According to r²SCAN ΔSCF, a pair made of a Cl substitutional on O and a Ca substitutional on Ga (Cl_O–Ca_Ga) in beta-gallium oxide (charge 0, on the Ga site with 6 O at 1.94 to 2.07 Å and the O site with 3 Ga at 1.84 to 1.94 Å, atom: Cl with 2 Ga at 2.24 to 2.39 Å, 1 Ca at 2.55 Å and 3 O at 2.74 to 2.85 Å, part of the defect) (remark: such values missed their lab check, which had only other elements) has a Cl 2p core-level binding energy shift relative to substitutional Cl on the O site in charge state +1 of -0.49 eV, an initial-state term of ΔEB(Cl 2p) (reference: Cl on the O site, defect charge +1) of -0.61 eV and a final-state screening term in ΔEB(Cl 2p) relative to Cl_O(q = +1) of 0.12 eV.
At the r²SCAN ΔSCF level, a pair made of a Zn substitutional on Al and a Cl substitutional on O (Zn_Al–Cl_O) in alpha-alumina (charge 0, atom: Cl with 3 Al at 2.13 to 2.23 Å, 1 Zn at 2.35 Å and 6 O at 2.69 to 2.75 Å, part of the defect) (remark: such values missed their lab check, which had only other elements) shows a Cl 2p core-level binding energy shift relative to substitutional Cl on the O site in charge state +1 of -0.81 eV, an initial-state term of ΔEB(Cl 2p) (reference: Cl on the O site, defect charge +1) of -0.77 eV and a final-state screening term in ΔEB(Cl 2p) relative to Cl_O(q = +1) of -0.04 eV.
According to r²SCAN ΔSCF, a pair made of a Sc substitutional on Si and a Cl substitutional on C (Sc_Si–Cl_C) in 4H-silicon carbide (#186) (4H polytype, charge 0, on the C site with 4 Si at 1.89 Å and the Si site with 4 C at 1.88 to 1.89 Å, atom: Cl with 3 Si at 2.23 to 2.65 Å and 1 Sc at 2.47 Å, part of the defect) (remark: such values missed their lab check, which had only other elements) has a Cl 2p core-level binding energy shift relative to substitutional Cl on the C site in charge state +3 of -1.85 eV, an initial-state term of ΔEB(Cl 2p) (reference: Cl on the C site, defect charge +3) of -1.95 eV and a final-state screening term in ΔEB(Cl 2p) relative to Cl_C(q = +3) of 0.10 eV.
At the HSE06 ΔSCF on r²SCAN geometries level, Cl on S's site next to interstitial H in zinc-blende ZnS (F-43m) (charge 0, atom: Cl with 4 Zn at 2.36 to 2.79 Å, part of the defect) (remark: such values missed their lab check, which had only other elements) shows a Cl 2p core-level binding energy shift relative to substitutional Cl on the S site in charge state +1 of -1.11 eV.